Within r2SCAN meta-GGA, hexagonal intermetallic CaAu₂Ga (P6₃/mmc) is found to have an interband part of Im ε(ω) at a photon energy of 3 eV of 7.3 and an interband part of Im ε(ω) at a photon energy of 5 eV of 5.7.
RhGeO4 (I41md) was studied in r2SCAN meta-GGA, where its interband part of Im ε(ω) at a photon energy of 3 eV equals 2.7 and its interband part of Im ε(ω) at a photon energy of 5 eV equals 6.7.
monoclinic intermetallic CaIn₆Bi₂ (C2/m) was studied in r2SCAN+rVV10, where its interband part of Im ε(ω) at a photon energy of 0.5 eV equals 148, its interband part of Im ε(ω) at a photon energy of 0.75 eV equals 87, its interband part of Im ε(ω) at a photon energy of 1 eV equals 59, its interband part of Im ε(ω) at a photon energy of 1.25 eV equals 47, its interband part of Im ε(ω) at a photon energy of 1.5 eV equals 36 and its interband part of Im ε(ω) at a photon energy of 2 eV equals 26.
orthorhombic silver bismuth oxide (AgBi₃O₆) (Cmc2₁) was studied in r2SCAN meta-GGA, where its interband part of Im ε(ω) at a photon energy of 0.5 eV equals 17, its interband part of Im ε(ω) at a photon energy of 0.75 eV equals 20, its interband part of Im ε(ω) at a photon energy of 1 eV equals 4.8, its interband part of Im ε(ω) at a photon energy of 1.25 eV equals 4.1, its interband part of Im ε(ω) at a photon energy of 1.5 eV equals 2.6 and its interband part of Im ε(ω) at a photon energy of 2 eV equals 3.6.
orthorhombic intermetallic Zr₂Ru (Cmcm) was studied in r2SCAN meta-GGA, where its interband part of Im ε(ω) at a photon energy of 0.5 eV equals 54, its interband part of Im ε(ω) at a photon energy of 0.75 eV equals 45, its interband part of Im ε(ω) at a photon energy of 1 eV equals 35, its interband part of Im ε(ω) at a photon energy of 1.25 eV equals 37, its interband part of Im ε(ω) at a photon energy of 1.5 eV equals 38 and its interband part of Im ε(ω) at a photon energy of 2 eV equals 29.
orthorhombic intermetallic Mg₅Rh₂Ag (Pbam) was studied in r2SCAN meta-GGA, where its interband part of Im ε(ω) at a photon energy of 0.5 eV equals 106, its interband part of Im ε(ω) at a photon energy of 0.75 eV equals 44, its interband part of Im ε(ω) at a photon energy of 1 eV equals 25, its interband part of Im ε(ω) at a photon energy of 1.25 eV equals 15, its interband part of Im ε(ω) at a photon energy of 1.5 eV equals 11 and its interband part of Im ε(ω) at a photon energy of 2 eV equals 13.
Mg4Pt5Sn6 (R3m) was studied in r2SCAN meta-GGA, where its interband part of Im ε(ω) at a photon energy of 3 eV equals 7.3 and its interband part of Im ε(ω) at a photon energy of 5 eV equals 6.7.
monoclinic intermetallic Ca₃IrGa₃ (C2/m) was studied in r2SCAN meta-GGA, where its interband part of Im ε(ω) at a photon energy of 3 eV equals 7.2 and its interband part of Im ε(ω) at a photon energy of 5 eV equals 5.6.
Within r2SCAN meta-GGA, tetragonal intermetallic TaNb₁₄Ru (P4/mmm) is found to have an interband part of Im ε(ω) at a photon energy of 3 eV of 18 and an interband part of Im ε(ω) at a photon energy of 5 eV of 19.
Within r2SCAN+rVV10, tetragonal Y₅AsTe₄ (I4/mmm) is found to have an interband part of Im ε(ω) at a photon energy of 0.5 eV of 22, an interband part of Im ε(ω) at a photon energy of 0.75 eV of 12, an interband part of Im ε(ω) at a photon energy of 1 eV of 8.3, an interband part of Im ε(ω) at a photon energy of 1.25 eV of 8.6, an interband part of Im ε(ω) at a photon energy of 1.5 eV of 7.3 and an interband part of Im ε(ω) at a photon energy of 2 eV of 5.5.
Within r2SCAN meta-GGA, monoclinic intermetallic Ta₂Pd₃Pt₂ (C2/m) is found to have an interband part of Im ε(ω) at a photon energy of 3 eV of 28 and an interband part of Im ε(ω) at a photon energy of 5 eV of 11.
monoclinic intermetallic HfTaPt₄ (C2/m) was studied in r2SCAN meta-GGA, where its interband part of Im ε(ω) at a photon energy of 0.5 eV equals 12, its interband part of Im ε(ω) at a photon energy of 0.75 eV equals 12, its interband part of Im ε(ω) at a photon energy of 1 eV equals 14, its interband part of Im ε(ω) at a photon energy of 1.25 eV equals 13, its interband part of Im ε(ω) at a photon energy of 1.5 eV equals 10 and its interband part of Im ε(ω) at a photon energy of 2 eV equals 12.
Zr3TiN (Pm-3m) was studied in r2SCAN meta-GGA, where its interband part of Im ε(ω) at a photon energy of 0.5 eV equals 56, its interband part of Im ε(ω) at a photon energy of 0.75 eV equals 54, its interband part of Im ε(ω) at a photon energy of 1 eV equals 41, its interband part of Im ε(ω) at a photon energy of 1.25 eV equals 32, its interband part of Im ε(ω) at a photon energy of 1.5 eV equals 24 and its interband part of Im ε(ω) at a photon energy of 2 eV equals 16.
SrRh2Ga3 (Cmcm) was studied in r2SCAN meta-GGA, where its interband part of Im ε(ω) at a photon energy of 3 eV equals 6.6 and its interband part of Im ε(ω) at a photon energy of 5 eV equals 6.1.
Within r2SCAN meta-GGA, ReTc2N (P-6m2) is found to have an interband part of Im ε(ω) at a photon energy of 3 eV of 32 and an interband part of Im ε(ω) at a photon energy of 5 eV of 16.
Within r2SCAN meta-GGA, tetragonal intermetallic Lu₃Ru₂Cu (P4/mmm) is found to have an interband part of Im ε(ω) at a photon energy of 0.5 eV of 55, an interband part of Im ε(ω) at a photon energy of 0.75 eV of 36, an interband part of Im ε(ω) at a photon energy of 1 eV of 25, an interband part of Im ε(ω) at a photon energy of 1.25 eV of 20, an interband part of Im ε(ω) at a photon energy of 1.5 eV of 16 and an interband part of Im ε(ω) at a photon energy of 2 eV of 12.
Rh5Ir4Pt (P4/mmm) was studied in r2SCAN meta-GGA, where its interband part of Im ε(ω) at a photon energy of 0.5 eV equals 192, its interband part of Im ε(ω) at a photon energy of 0.75 eV equals 84, its interband part of Im ε(ω) at a photon energy of 1 eV equals 58, its interband part of Im ε(ω) at a photon energy of 1.25 eV equals 47, its interband part of Im ε(ω) at a photon energy of 1.5 eV equals 41 and its interband part of Im ε(ω) at a photon energy of 2 eV equals 35.
orthorhombic intermetallic AuIn (Pnma) was studied in r2SCAN meta-GGA, where its interband part of Im ε(ω) at a photon energy of 3 eV equals 6.9 and its interband part of Im ε(ω) at a photon energy of 5 eV equals 3.2.
Within r2SCAN+rVV10, Hf3Te4 (C2/m) is found to have an interband part of Im ε(ω) at a photon energy of 3 eV of 9.5 and an interband part of Im ε(ω) at a photon energy of 5 eV of 9.5.
Within r2SCAN meta-GGA, tetragonal intermetallic La₄Mg₃Pd (P4/mmm) is found to have an interband part of Im ε(ω) at a photon energy of 3 eV of 9.5 and an interband part of Im ε(ω) at a photon energy of 5 eV of 4.6.
tetragonal intermetallic Zr₄IrPt (P4/mcc) was studied in r2SCAN meta-GGA, where its interband part of Im ε(ω) at a photon energy of 3 eV equals 13 and its interband part of Im ε(ω) at a photon energy of 5 eV equals 11.
Ti2Rh5Au (Pbam) was studied in r2SCAN meta-GGA, where its interband part of Im ε(ω) at a photon energy of 3 eV equals 29 and its interband part of Im ε(ω) at a photon energy of 5 eV equals 6.5.
Within r2SCAN meta-GGA, orthorhombic intermetallic Sc₅Nb (Cmmm) is found to have an interband part of Im ε(ω) at a photon energy of 3 eV of 11 and an interband part of Im ε(ω) at a photon energy of 5 eV of 4.2.
Within r2SCAN meta-GGA, orthorhombic intermetallic BaNiZn (Pnma) is found to have an interband part of Im ε(ω) at a photon energy of 3 eV of 7.7 and an interband part of Im ε(ω) at a photon energy of 5 eV of 3.6.